{"compound": "SrMg2Rh", "space_group": "R3m", "system": "(11-20) surface, 9.2 Å film", "method": "HISS", "calculated band-gap energy [eV]": 0.00}
{"compound": "Hg3SSe2", "space_group": "Cc", "system": "(010) surface, 6.4 Å film", "method": "HSE", "E_vac − E_CBM [eV]": 4.39}
{"compound": "SrTiF₆", "space_group": "Fm-3m", "system": "bismuth on the titanium site, 1 in every 4 substituted", "method": "revTPSS", "net spin magnetic moment per cell [Bohr magnetons]": 1, "maximum atom-resolved spin moment [Bohr magnetons]": 0.240}
{"compound": "RuRh₂Pt(100)", "space_group": "I-4m2", "system": "slab thickness = 5.7 Å", "method": "GGA-PBEsol", "WF [eV]": 5.17}
{"compound": "CuInO₃", "space_group": "R3m", "method": "r²SCAN", "density of states within about 0.4 eV of the Fermi energy [states/eV per atom]": 0.356}
{"compound": "Ta₂PdSe₆", "space_group": "C2/m", "system": "neutral palladium on the selenium site (site 3 of 3), 27-atom cell, μi = μi(pure element)", "method": "r2SCAN+SOC", "remark": "doubtful: it includes the strain energy of another functional's geometry", "E_f [eV]": 1.47}
{"compound": "Al₇InB₂N₄As₆", "space_group": "Pm", "method": "SevenNet-0 (machine-learned potential)", "remark": "doubtful: it relaxed to a cell whose proportions differ from the given one's by over 8%", "Hill shear modulus [GPa]": 20.34, "modulus of elasticity (Hill average) [GPa]": 52.84, "highest phonon frequency at q = 0 for the cell used in the calculation [cm⁻¹]": 1006, "enthalpy of mixing ΔH_mix from the R3m end members In₄BN₂As₃ and Al₄BN₂As₃ [meV per atom]": -33.64, "νH": 0.299, "longitudinal sound speed in the polycrystalline material [km/s]": 4.105}
{"compound": "Co₃Cu₄Al", "space_group": "P3m1", "system": "platinum on the cobalt site (site 2 of 3), 16.7% Pt doping", "method": "r²SCAN", "density of states within about 0.4 eV of the Fermi energy [states/eV per atom]": 0.540, "spin polarization near the Fermi level [%]": -48.99, "net spin magnetic moment per cell [Bohr magnetons]": 9.554, "maximum atom-resolved spin moment [Bohr magnetons]": 2.082}